amorphous Ga-Zn-O with Ga:Zn = 2:1, O atom (neighbours Ga at 1.85 Å (which has 4 O), Ga at 1.87 Å (4 O), Ga at 2.20 Å (5 O), Zn at 2.28 Å (6 O)), defect-free, quenched sample 1, 1 eV broadening, energy scale calibrated to ZnO's measured peak
functional: r2SCAN with a full core hole
remark: not checked against measurements; a learned potential made the glass
σ_peak of the O K-edge absorption (single peak): 1.26 Mb